Simulation summary

Q: What does DFT (PBE) give for orthorhombic Ca₂AuN (Cmcm, no. 63)?
A: The net magnetic moment is 0.0 μB/atom.

Task: estimate the HSE06+D3 result for triclinic Tl₈Si₃Te₃Se₇ (P1, no. 1).
Answer: formation energy -0.4 eV/atom

Task: estimate the VASP (PBE) result for B in Si(001) at −4% strain under As at Δμ = −0.31 eV.
Answer: clearing potential -0.860 eV, distance to a phase boundary 0.55 eV and segregation energy 0.728 eV

Task: estimate the DFT (r2SCAN) result for hexagonal Ti₃Ge (P6̄2m, no. 189).
Answer: net magnetic moment 0.0 μB/atom

Task: estimate the DFT (r2SCAN) result for rhombohedral Sc₂O₃ (011̄2) (R3̄c, no. 167).
Answer: ionisation energy by the slab's functional 5.97 eV and electron affinity by the slab's functional 1.22 eV

Q: What does rev-vdW-DF2 give for trigonal Na₂Zn₃PdCl₁₂ (P3̄1m, no. 162)?
A: The volume is 23 Å³/atom.

Q: What does DFT (PBEsol) give for defect chalcopyrite ZnAl₂Te₄?
A: The volume is 30 Å³/atom.

Task: estimate the r2SCAN+rVV10 result for tetragonal LaCoSb₂ (P4/nmm, no. 129).
Answer: largest atomic moment 1.43 μB, magnetisation 0.00 T, size of the spin polarisation at Fermi level 0.0 % and lead of parallel spins over the best other order -21.3 meV per magnetic atom

Q: What does DFT (r2SCAN) give for tetragonal AcPd₂Cd₂ (I4/mmm, no. 139)?
A: The volume is 23 Å³/atom.

Q: What does DFT (r2SCAN) give for TcPd9CAs (Pmm2)?
A: The formation energy is 0.0 eV/atom.

Q: What does our DFT code (PBEsol) give for SiO2: α-quartz with 1 N and 1 O added, structure 4f3575?
A: The energy from the start is -0.45 eV.

Task: estimate the VASP (PBEsol) result for ZrN (B₁) with N richness of 0.5.
Answer: share of {100} facets 99.1 %, mean work function 2.47 eV and spread of the work function 452 meV

Q: What does DFT (r2SCAN) give for pyrite PtP₂?
A: The net magnetic moment is 0.0 μB/atom.

Q: What does DFT (r2SCAN) give for the (103) surface of SrPd2As2 (I4/mmm)?
A: The work function is 3.8 eV.

Task: estimate the r2SCAN+rVV10, with faces that a learned potential relaxed and DFT didn't result for Tl3TaTeS3 (R3m).
Answer: formation energy of a 5 nm particle, from slabs that a learned potential relaxed and DFT didn't -0.617 eV per atom

Task: estimate the r2SCAN+rVV10 result for rhombohedral InCl₃ (R3̄c, no. 167).
Answer: formation energy -1.4 eV/atom
Experiment gives InCl3 (C2/m) a formation enthalpy of -128.4 kcal/mol (298 K).

Q: What does r2SCAN+rVV10 give for hexagonal ThAuSi (P6̄m2, no. 187)?
A: The density is 11.48 g/cm³, the energy above competing phases is -23 meV/atom, the cohesive energy is 5.84 eV/atom and the states at Fermi level is 0.77 per eV per atom.

Q: What does DFT (r2SCAN) give for the (100) surface of CsNiAs (Pnma)?
A: The surface energy is 0.3 J/m2.

Task: estimate the DFT (PBEsol) result for tetragonal LiPdH (P4/mmm, no. 123).
Answer: formation energy -0.4 eV/atom

Task: estimate the DFT (r2SCAN) result for monoclinic Ca₃TeO₆ (P2₁/c, no. 14).
Answer: volume 13 Å³/atom

Q: What does DFT (r2SCAN) give for tetragonal ReRu₃Si₂ (P4/mmm, no. 123)?
A: The formation energy is -0.4 eV/atom.

Q: What does DFT (r2SCAN) give for tetragonal PdPt₅Sn₂ (I4mm, no. 107) (plane: (1 0 3), along: 3 0 -1)?
A: The ideal shear strength is 3.9 GPa and the shear strain at the peak stress is 12 %.

Q: What does r2SCAN+rVV10 give for CsN3 (C2/m)?
A: The density is 3.64 g/cm³ and the cohesive energy is 4.04 eV/atom.
In the lab, CsN3 (I4/mcm) shows a density of 3.5 g/cm³ (approximate).

Task: estimate the r2SCAN+rVV10 result for cubic Tc₃Pt (Pm3̄m, no. 221).
Answer: net magnetic moment 0.0 μB/atom

Q: What does DFT (r2SCAN) give for cubic ReAl₁₂ (110) (Im3̄, no. 204) (same orientation, cut at a different position)?
A: The surface energy is 1.4 J/m2.

Task: estimate the effective-mass theory with HSE06 parameters and dopant level result for silicon strained by −0.025% and containing 7×10¹⁴ antimony atoms per cm³ (remark: the next with an even envelope).
Answer: splitting to the next level 7.03 meV

Task: estimate the rev-vdW-DF2 result for trigonal Cu₂HfI₆ (112̄2) (P3̄, no. 147).
Answer: surface energy 0.1 J/m2

Q: What does DFT (r2SCAN) give for tetragonal HfNiGa₂ (I4mm, no. 107)?
A: The net magnetic moment is 0.0 μB/atom.

Task: estimate the DFT (PBE) result for rhombohedral CsPt₂Ga (0001) (R3̄m, no. 166) (same orientation, cut at a different position).
Answer: surface energy 0.5 J/m2

Task: estimate the r2SCAN+rVV10 result for orthorhombic SrInS₂F (001) (Pmmn, no. 59).
Answer: semilocal ionisation energy 6.39 eV and semilocal electron affinity 5.21 eV

Q: What does DFT (r2SCAN) give for the (01-13) surface of Ca4Co2Al4Si9 (P-3m1) (no spin)?
A: The surface energy is 1.1 J/m2.

Q: What does r2SCAN+rVV10 give for hexagonal BN (0001)?
A: The ionization energy is 6.1 eV.